DFT (r2SCAN) gives monoclinic NbCaBa$_2$S$_6$ in C2/m, monoclinic a mean distance from the S site to its first shell of neighbours of 2.440 Å. TM predicts that hexagonal Zn$_3$Cu$_2$PtHf$_3$ in P$\bar{6}$2m, hexagonal has a calculated band gap of 0.0 eV.